| Compound | Symmetry | System | Functional | Remark | Arrhenius activation energy of the c-axis mass-transport diffusion coefficient of Rh (not the tracer coefficient) at 300 °C [eV] | Base-10 logarithm of the net-transport diffusion coefficient of rhodium along [001], as distinct from its tracer value, in cm²/s at 100 °C | Base-10 logarithm of the net-transport diffusion coefficient of rhodium along [001], as distinct from its tracer value, in cm²/s at 300 °C | Base-10 logarithm of the net-transport diffusion coefficient of rhodium along [001], as distinct from its tracer value, in cm²/s at 400 °C |
|---|---|---|---|---|---|---|---|---|
| Rh2Si | Pnma | off-stoichiometric, +0.2 at.% Si | PBEsol + transition-state theory with r2SCAN vibrations | the same calculation in r2SCAN missed its lab check on diffusion in compounds; a lower path may exist | 1.68 | -27.9 | -19.9 | -17.7 |